Calculated properties

When a defect pair of interstitial oxygen and silicon at the hafnium position (Oᵢ–Si_Hf) in ferroelectric orthorhombic hafnium oxide (charge +2, at a 3-fold site of O, C1 symmetry, local vibrational mode: the highest of 4, an asymmetric O-O-Si stretch) is calculated with HSE06 at r²SCAN's lattice (remark: its lab check passed, but had no case like this), the wave number within the harmonic approximation is 1044 cm^-1. We ran rev-vdW-DF2 on the band of the antisymmetric C-H stretch of CH3 bonded to Al (2 modes per cell) at the reacting site after the step O-H* + O-AlMe2* → (O)2AlMe* + CH4 (earlier: AlMe3 monomer binds at O-H and loses Me as CH4) on a-InGaZnO₄ terminated by OH at an areal density of 6.9 nm⁻² (1.2 nm² surface cell) (remark: such values missed their lab check in r2SCAN+rVV10; one small patch, and a learned potential made the glass; the product may have lower forms) and found that its intensity-weighted mean harmonic frequency is 3000 cm^-1. We ran DFT (PBEsol) on the band of the antisymmetric C-H stretch of CH3 bonded to N (the 3rd highest in wavenumber of 3 such; 3 modes per cell) at the reacting site after the step Hf(NMe2)4 → Hf(NMe2)3* + NMe2* on bare iridium (111) substrate (1.0 nm² surface cell) (remark: such values missed their lab check in r2SCAN+rVV10; the product may have lower forms) and found that its intensity-weighted mean harmonic frequency is 2882 cm^-1. When the band of the antisymmetric deformation of GeH3 bonded to Ge (2 modes per cell) at the reacting site after the step Ge2H6(g) → Ge2H5* + H* (at two bonded surface atoms (bare Si and bare Si)) on Si(110) slab with H atoms on the remaining surface sites (1.3 nm² surface cell) is calculated with DFT (PBEsol) (remark: the product may have lower forms), the intensity-weighted mean harmonic frequency is 848 cm^-1. When a defect pair of carbon at the arsenic position and antisite arsenic on the gallium sublattice (CAs–AsGa) in gallium arsenide (charge 0, C3v symmetry, local vibrational mode: the highest of 2, 2-fold degenerate) is calculated with HSE06 at r²SCAN's lattice, the harmonic mode frequency ω (64-site supercell, Brillouin zone sampled at one point) is 527 cm^-1. We ran PBEsol at r²SCAN's lattice on a defect pair of yttrium at the hafnium position and nitrogen at the oxygen position (YHf–NO) in HZO in Pc (polar orthorhombic phase, Hf and Zr in alternate (001) planes, charge +3, at a 3-fold site of O, C1 symmetry, local vibrational mode: the highest of 2) (remark: its lab check passed, but had no case like this) and found that its wave number within the harmonic approximation is 1106 cm^-1. When the band of the scissor of CH2 bonded to C and Ru (one mode per cell) at the reacting site after the step Ru(dmbd)(CO)3 → Ru(dmbd)(CO)2* + CO (dmbd = 2,3-dimethylbutadiene) on hydroxylated α-Al₂O₃(0001) (15.3 bridging OH/nm²) (1.4 nm² surface cell) is calculated with DFT (PBEsol) (remark: such values missed their lab check in r2SCAN+rVV10; the product may have lower forms), the wave number (harmonic) is 1429 cm^-1. When the band of the bend of NH bonded to Al and Hf (mixed with the antisymmetric Al-N stretch of NH bonded to three Al; the lower in wavenumber of 2 such; one mode per cell) at the reacting site before the step N-H* + N-Hf(NH2)3* → (N)2Hf(NH2)2* + NH3 (earlier: HfCl4 binds at N-H and loses Cl as HCl, then NH3 replaces the grafted group's Cl with NH2, releasing HCl (three times)) on AlN(10-10), with one NH2 on each top Al and one H on each top N (0.9 nm² cell) is calculated with r²SCAN+rVV10 (remark: less sure, as it couples to atoms that were held), the wave number (harmonic) is 662 cm^-1.